Within r2SCAN+U, BiCaNiO9P2 [#62] is found to have an E_f of -2.2 eV per atom.

Na2NiO2Rb [#139] was studied in DFT (r2SCAN), where its E_f equals -1.2 eV per atom.

ScTaCo2Bi2 [Pmn21] was studied in DFT (r2SCAN), where its E_f equals -0.2 eV per atom.

Within DFT (r2SCAN), MnS4Zr2 [#8] is found to have an E_f of -1.6 eV per atom.

TlIn2GaCl4 [P2/m] was studied in r2SCAN+rVV10, where its E_f equals -0.9 eV per atom.

AgCaF4 [#88] was studied in DFT (r2SCAN), where its E_f equals -2.7 eV per atom.

Within r2SCAN+rVV10, BaPdTe3Y [#63] is found to have an E_f of -1.5 eV per atom.

Ga9Pt2Sr3 [#71] was studied in DFT (r2SCAN), where its E_f equals -0.6 eV per atom.

Au13Pd3 [#38] was studied in DFT (r2SCAN), where its E_f equals -0.1 eV per atom.

Within DFT (r2SCAN), CrGeMo2 [#131] is found to have an E_f of -0.1 eV per atom.

S12Ti6V [#12] was studied in DFT (r2SCAN), where its E_f equals -1.5 eV per atom.

NiPdPtTi [#119] was studied in DFT (r2SCAN), where its E_f equals -0.6 eV per atom.

Within r2SCAN+rVV10, C13H21NaO4 [#1] is found to have an E_f of -0.4 eV per atom.

HfRh3Zn2 [#164] was studied in DFT (r2SCAN), where its E_f equals -0.8 eV per atom.

Within DFT (r2SCAN), AgCs2F6Lu [#225] is found to have an E_f of -3.2 eV per atom.

Within DFT (r2SCAN), Sc10Ge6C [P-31m] is found to have an E_f of -0.9 eV per atom.